Task: estimate the HSE06 result for a SH-treated Ga dangling bond (N3 back-bonded) near the SiO2/Al0.25Ga0.75N interface on the polar faces (0.6 Å into the Al0.25Ga0.75N from interface 1, the metal face, (0001), of Al0.25Ga0.75N against SiO2) (remark: one site in one model; the site was built around H, so may be tight; a lower structure may be missing; the passivant also bonds to other atoms; a nearby site is lower; a lower state of another sort isn't counted; its depth differs with its charge; not checked against measurements).
Answer: Eb (positive if bound) relative to an isolated SH radical at fixed charge 0 2.55 eV, Eb relative to an isolated SH radical (positive if bound), EF at midgap of Al0.25Ga0.75N 1.33 eV and SH binding energy (positive = bound), free-radical reference, Fermi level at the bottom of the Al0.25Ga0.75N conduction band 2.55 eV

Q: What does HISS give for a Si dangling bond (backed by three C) with added SH near the interface of nitrided SiO2 on the polar faces of 4H-SiC (0.7 Å into the 4H-SiC from interface 1, the Si face, (0001), of 4H-SiC against nitrided SiO2) (remark: one site in one model; the site was built around H, so may be tight; a lower structure may be missing; its depth differs with its charge; not checked against measurements)?
A: The Eb (positive if bound) relative to an isolated SH radical at fixed charge 0 is 3.23 eV, the binding energy (positive if bound) relative to a free SH radical (Fermi level at the VBM of 4H-SiC) is 1.42 eV, the binding energy (positive if bound) relative to a free SH radical (Fermi level at mid-gap of 4H-SiC) is 3.23 eV and the binding energy (positive if bound) relative to a free SH radical (Fermi level at the CBM of 4H-SiC) is 2.87 eV.